| Crystal | Space group | Method | Wavelength (dip in reflectance) [nm] | Reflectance (dip in reflectance) [%] |
|---|---|---|---|---|
| YRhPt2Ge2 | P-3m1 | r²SCAN | 520 | 47 |
| Ba2Mg4InSi3 | P-4m2 | r²SCAN | 650 | 39 |